Computed values

Within RPBE, Ti interface diffusion at the Cu(111) ∥ β-Si₃N₄(0001) CSL interface (matched at 9:1 surface cells, rotated by 0°, Si3N4 strained by -0.3% and -0.3%) (remark: the same calculation in r2SCAN missed its lab check; an idealized interface; may depend on the cell's width) is found to have a migration energy of the Ti interstitial or interstitialcy along [1̄01] of 0.77 eV and a migration energy of the Ti interstitial or interstitialcy along [12̄1] of 0.77 eV.
Within PBEsol, Ti diffusion along the Σ13 (31-40)[0001] symmetric tilt grain boundary in hcp Ru (remark: the same calculation in r2SCAN missed its lab check; may depend on the cell's width) is found to have a migration energy of the Ti interstitial or interstitialcy along [57̄20] of 2.35 eV.